DFT results

We ran HISS on Cd7MgC4 in P-43m and found that its V/N is 16 Å³/atom.